* CpH adsorbed on bare Cu(111), 1.14 intact molecules per nm²: rev-vdW-DF2 d_min(C_ads-Cu_surf) 2.27 Å